{"compound": "atomic O on the Si-terminated C49-TiSi2(021) surface", "system": "axes a < c < b, the most weakly bound atom of an adsorbed layer of 9.8 O atoms/nm² (8 per cell), with the others left on the surface, most stable site", "method": "rev-vdW-DF2", "remark": "the real surface would probably be partly covered by its own adatoms; the layer reconstructs the surface, and other reconstructions may be lower", "vibrational frequency of O in the fixed host (lowest of three modes) [cm⁻¹]": 286, "vibrational frequency of O in the fixed host (middle of three modes) [cm⁻¹]": 348, "vibrational frequency of O in the fixed host (highest of three modes) [cm⁻¹]": 614}